DFT results

According to r2SCAN, Mo [Im-3m] has a density of states within about 0.2 eV of the Fermi level of 0.569 states/eV per atom and a mean Fermi velocity of 8.436 10⁵ m/s. According to PBEsol, Mn$_{3}$Sn$_{2}$Ta$_{2}$V [Amm2] has a volume of 15.5 Å³/atom.